beta-silicon carbide, Vac_Si-P_Si pair, 3C polytype, charge 0, Cs symmetry, atom: the defect's P, with 4 C as neighbours by PBEsol at r²SCAN's lattice (remark: the ground state's spin is unsure) -> single-atom (Einstein) wavenumber (stiffest axis, with all other atoms held) 528 cm-1
Al₂O₃ on the As-terminated In₀.₅Ga₀.₅As(001) surface, As dangling bond (backed by one Al, one Ga and one In) with O in place of the As (charge 0; 0.7 Å into the In0.5Ga0.5As from the interface; nearest its centre are O at 0.0 Å, Al at 1.7 Å and Ga at 1.8 Å) in a stack by PBEsol on HSE06 geometries (remark: atoms' shifts narrowly missed their lab check; one small model of the interface; the alloy is an ordered stand-in) -> initial-state Al 2p binding-energy shift caused by the defect (one atom 4.0 Å from the defect's centre) -0.11 eV, initial-state O 1s binding-energy shift caused by the defect (one atom 4.1 Å from the defect's centre) -0.13 eV, initial-state Al 2p binding-energy shift caused by the defect (one atom 4.2 Å from the defect's centre) -0.03 eV
amorphous indium gallium zinc oxide with an atomic ratio of In:Ga:Zn = 1:2:1, H atom (neighbours Zn at 1.54 Å (which has 3 O), Ga at 1.74 Å (4 O); nearest O at 2.28 and 2.45 Å) at an O vacancy with one H 3.9 Å away (charge -1; as H on metal; the missing O was bonded to 2 Ga and 1 Zn; the metals nearest to the vacant site are Ga at 1.3 Å, Ga at 2.1 Å, In at 2.1 Å, Ga at 3.3 Å and Ga at 3.4 Å) by LAK on r²SCAN geometries (remark: such values missed their lab check, which had only other elements; a learned potential made the glass; metals trap two of the electrons, and in HSE06 such forms are almost never as stable as charge +1) -> quadrupole coupling C_Q of ²H 0.091 MHz, field-gradient asymmetry η 0.33
clean W(110), band of the bend of CH bonded to two C and W (the lower in wavenumber of 2 such; 2 modes per cell) at the reacting site after the step RuCp2 → Ru(C5H5)* + C5H5*, cell area 1.1 nm² by rev-vdW-DF2 (remark: not checked against measurements; the product may have lower forms) -> infrared intensity (per cell, field normal to the surface) 0.1 km/mol
CC(C)O adsorbate on Ir(100) by rev-vdW-DF2 -> net Bader charge on the adsorbate -0.63 e, work function change on adsorption (one adsorbate per 1.19 nm²) 0.42 eV, highest harmonic wavenumber of the adsorbate 1718 cm-1
second transition state in the aqueous cleavage of the Si-N bond of Si(NH2)2-NH in the ring Si(NH2)2NH(SiH2NH)3 (a cluster model of silicon nitride) by water, 3 further explicit waters, in pure water, associative path; at this point: H transfer by B3LYP-D4/C-PCM -> Si-N distance (bond to the leaving group) 1.926 Å, magnitude of the imaginary frequency 988 cm-1
amorphous In-Ga oxide (In:Ga = 1:2), O atom (bonded to 3 Ga; 1.62 Å from the defect) at an O vacancy holding two H (charge +2; as one H on metal and a hydroxyl; the missing O was bonded to 2 In and 1 Ga; nearest metals Ga at 1.9 Å, In at 2.3 Å, In at 2.4 Å, In at 3.4 Å and Ga at 3.5 Å) by HSE06 on r²SCAN geometries (remark: such values missed their lab check; a learned potential made the glass; includes a lasting rearrangement of the glass) -> quadrupole coupling C_Q of ¹⁷O 3.63 MHz
amorphous indium gallium zinc oxide with an atomic ratio of In:Ga:Zn = 5:1:6, O atom (neighbours Zn at 1.88 Å (which has 4 O), Zn at 1.95 Å (4 O), In at 2.14 Å (4 O); 2.34 Å from the defect) at an O vacancy with one H 2.6 Å away (charge -1; as H on metal; the missing O was bonded to 2 In and 2 Zn; the metals nearest to the vacant site are In at 1.6 Å, In at 1.9 Å, Zn at 2.6 Å, Zn at 2.7 Å and Zn at 2.9 Å) by LAK on r²SCAN geometries (remark: such values missed their lab check; a learned potential made the glass; it may ionize in a larger cell; metals trap two of the electrons, and in HSE06 such forms are almost never as stable as charge +1) -> quadrupole coupling C_Q of ¹⁷O 4.19 MHz, field-gradient asymmetry η 0.27
amorphous InZnO_x (In/Zn = 2/1), O atom (bonded to 2 In and 2 Zn; 3.66 Å from the defect) at interstitial H (charge +1; as a hydroxyl; nearest metals Zn at 2.4 Å, In at 2.5 Å, Zn at 2.5 Å, In at 2.9 Å and Zn at 3.1 Å) by r2SCAN meta-GGA (remark: such values missed their lab check; a learned potential made the glass) -> quadrupole coupling C_Q of ¹⁷O 2.44 MHz, field-gradient asymmetry η 0.12
reaction MoH2Cp2* + O* → MoH2(Cp)* + cyclo[CH(O)CHCHCHCH]* on Mo(321) by harmonic transition-state theory on optB88-vdW//rev-vdW-DF2 (remark: the same calculation in rev-vdW-DF2 missed its lab check on barriers; the path's real top is probably higher; only an estimate, as no saddle converged) -> log10 of the backward rate constant in s⁻¹ (300 °C, per site at unit coverages) -3.2
In2O3 (Ia-3) with Se on 6.25% of the In sites (1.9×10²¹ cm⁻³), periodic array of neutral dopants, site beside 6 O, at the undoped r2SCAN lattice, site symmetry 1, no spin-orbit coupling by r2SCAN meta-GGA (remark: not checked against measurements; another form is close in energy, and other methods may prefer it) -> Fermi level above the conduction band edge 1.275 eV
amorphous InZnO_x (In/Zn = 1/3), Zn atom (neighbours O at 1.94, 1.96 and 1.97 Å; H at 1.69 Å; nearest metal Zn at 2.66 Å; 1.69 Å from the defect) at an O vacancy holding two H (charge 0; as two H on metals; the missing O was bonded to 1 In and 3 Zn; nearest metals In at 2.0 Å, Zn at 2.1 Å, Zn at 2.1 Å, Zn at 2.3 Å and In at 3.3 Å) by LAK on r²SCAN geometries (remark: such values missed their lab check; a learned potential made the glass) -> quadrupole coupling C_Q of ⁶⁷Zn -13.1 MHz, field-gradient asymmetry η 0.75
oxygen vacancy with incorporated hydrogen near the interface between amorphous Al₂O₃ and the amorphous SiO₂ beneath it, distance from interface 1 into the amorphous Al₂O₃: 2.1 Å by HISS (remark: one site in one model; not checked against measurements) -> binding energy (positive if bound) relative to a free H atom (charge +1 before and after) 3.83 eV, binding energy (positive if bound) relative to a free H atom (charge 0 before and after) 2.33 eV
amorphous Ga-Zn oxide (Ga:Zn = 1:5), O atom (neighbours Zn at 1.83 Å (which has 4 O), Zn at 1.86 Å (4 O), Zn at 1.91 Å (4 O); 2.74 Å from the defect) at an O vacancy (charge +2; the missing O was bonded to 1 Ga and 2 Zn; nearest metals Ga at 2.4 Å, Zn at 2.7 Å, Zn at 2.7 Å, Zn at 2.7 Å and Zn at 2.8 Å) by LAK on r²SCAN geometries (remark: such values missed their lab check; a learned potential made the glass) -> quadrupole coupling C_Q of ¹⁷O 2.85 MHz, field-gradient asymmetry η 0.68
Zn₂SiO₄ with an amorphous structure, reaction Zn-O + CH3OH → Zn-OCH3 + H-O of one molecule with one Zn-O bond, at one 1.94 Å bond picked for a low transition state, with the attacked Zn bonded to 4 O, and the leaving O to 1 Si and 2 Zn at angles of 91° and 164° to the bond, with the molecule beside it, before it reacts by r²SCAN+rVV10 (remark: a learned potential made the glass; other bonds change too) -> distance from the attacked Zn to the leaving O 2.01 Å, distance from the attacked Zn to the molecule's O 2.52 Å, distance from the molecule's O to the transferred H 0.99 Å, distance from the leaving O to the transferred H 2.79 Å
α-cristobalite SiO₂(101) at 4.9 OCH₃/nm², etch step (*O)3Si(OCH3) + HF(g) + NH3(g) → (*O)2SiF(OCH3) + *OH + NH3(g) (HF breaking the Si-O back bond, with NH3 as the proton's relay), 1.63 nm² surface cell by r²SCAN+rVV10 -> change in the cell's outward dipole (after the step, with any gaseous product gone, from the surface before the step) 0.05 e Å
Co substituting for Ru at the coincidence interface of RuAl(110) with Si-terminated 3C-SiC(111), areal solute density 1/1.64 nm⁻², commensurate 13:20 surface cells, θ = 16.1°, ε(SiC) = 0.8%, -1.3% by r2SCAN meta-GGA (remark: not checked against measurements; an idealized interface, with no sites tried inside the SiC; includes a transfer of charge that parted faces wouldn't have) -> free-surface segregation energy from a substitutional site in bulk RuAl (negative if bound) (solute on the SiC fracture surface) 0.74 eV
neutral Al–P bond hydrolysis in AlCl₂(H₂O)–PH₂ (AlP cluster model) in water, neat H₂O, hydrolytic route, 3 added explicit H₂O by DLPNO-CCSD(T)/CBS//B3LYP-D4 plus ωB97M-V/SMD solvation (remark: this method missed its lab check; includes the metal's uptake of water; the metal may hold too few waters) -> Gibbs energy of the reactant complex relative to the separated reactants (25 °C) -5.7 kJ/mol, Gibbs energy of the first transition state relative to the separated reactants (H transfer, 25 °C) 33.8 kJ/mol, Gibbs energy of the intermediate relative to the separated reactants (with the bond whole and no new group other than water on the metal, 25 °C) -54.2 kJ/mol, Gibbs energy of the second transition state relative to the separated reactants (Al-P breaks, 25 °C) -55.3 kJ/mol, Gibbs energy of the product complex relative to the separated reactants (25 °C) -85.2 kJ/mol
cleavage of the Ti–O bond of Ti(OSiH₃)₂(OH)–OSiH₃, a molecular model of titanium silicate, by H₂O₂ in aqueous solution with retention of the O–O linkage, explicit solvation by 3 further H2O, 1 mol dm⁻³ etchant, mechanism in which the metal first coordinates the new ligand by r²SCAN-D4/SMD//B3LYP-D4 (remark: this method missed its lab check; the metal has fewer neighbors than in many solids, so may react far more easily than its film; the metal may hold too few waters; ωB97M-V's barriers on metals are below measured ones; forms with a further bridge, which can be much lower, were left out) -> Gibbs energy barrier at 25 °C (largest rise from the reactants or any minimum reached first) 21.5 kJ/mol, log10 of the Eyring rate per bond in s⁻¹ (25 °C, 1 mol/L of etchant) 9.0
rutile SnO₂, clean (110) surface, ordered monolayer of the phosphonic acid C12H27O3P (R-PO(OH)2 → RPO3H* + H*, R = dodecyl, H* on a surface anion), molecular coverage 4.66 nm⁻², 2 per periodic cell by rev-vdW-DF2 (remark: not checked against measurements; sensitive to the slab's thickness; not every molecule is bonded to the surface) -> reaction energy per molecule (from the uncoated surface and the gas, negative if favourable) -3.45 eV, reaction energy per area (from the uncoated surface and the gas, negative if favourable) -16.1 eV/nm²
a 3-atom Sb cluster on TiN(111), with a full layer of NH in the places of the next N, lowest form found, unreacted with the surface by RPBE (remark: the same calculation in r2SCAN+rVV10 missed its lab check; a lower flat form between the capping groups may have been missed; another search's cluster is lower in this method; an idealized termination) -> binding energy per atom against free atoms (positive if bound) 1.73 eV
hexagonal lanthana, point defect Si_La, charge 0, spin 1/2, about Cs symmetry, nucleus: La with 7 O at 2.33 to 2.84 Å, 3.8 Å from the atom with the most spin by DD-PBE0 on HSE06 geometries (remark: this charge is never the stable one; probably depends on the cell's size) -> net spin on the atom (in its Voronoi cell) 0.115 electrons
gas-phase ligand exchange MoO2(acac)2 + SiH(CH3)3 → MoH(O)2(acac) + Si(CH3)3(OC(CH3)(CHC(CH3)(O))), acac: acetylacetonate by ωB97M-V//ωB97X-D3(BJ) -> Eckart tunneling factor at the highest transition state (100 °C) 1, Eckart tunneling factor at the highest transition state (200 °C) 1, Eckart tunneling factor at the highest transition state (300 °C) 1, Eckart tunneling factor at the highest transition state (400 °C) 1
product complex of the gas-phase ligand exchange Pt(CH3)2(cod) + BCl3 → Pt(CH3)(cod)Cl + BCl2CH3, singlet; cod: 1,5-cyclooctadiene by r²SCAN-D4//ωB97X-D3(BJ) (remark: not checked against measurements) -> enthalpy at 298 K relative to the separated reactants -85.4 kJ/mol